DFT results

Crystal  System  Functional  Remark  Energy relative to O on the surface [eV]
subsurface O interstitial in NiSi(010) (Ni/Si termination)  b < a < c, O adlayer at 5.2 nm⁻² (3/cell), most weakly held adatom, most stable site in the 2.15–4.3 Å depth range, coadsorbed atoms left on the surface  r2SCAN+rVV10 on rescaled rev-vdW-DF2 geometries  the same calculation in rev-vdW-DF2 missed its lab check on pure metals; metastable, as a structure with a displaced host atom lies lower  3.29
interstitial O in the subsurface of Al-terminated NiAl(100)  1.5 O atoms/nm², lowest-energy site within 2.15 Å below the surface  rev-vdW-DF2  this method missed its lab check on pure metals  2.54